Calculated properties

Q: What does DFT-r2SCAN give for the Ga5La3O14Sn (10-10) surface in P321, No. 150 (top layer Ga, then O and, on the other side, top layer O, then GaO)?
A: The avg. surface energy γs is 1.28 J/m2, the offset of occupied surface levels above the VB edge is 0.99 eV and the average isotropic surface stress (positive = tensile) is -1.2 N/m.

Q: What does DFT-r2SCAN give for the Cr5S8 (20-1) surface in C2/m, No. 12 (top layer 3 S, then S and, on the other side, top layer Cr, then 3 S)?
A: The avg. surface energy γs is 0.70 J/m2 and the average isotropic surface stress (positive = tensile) is 0.5 N/m.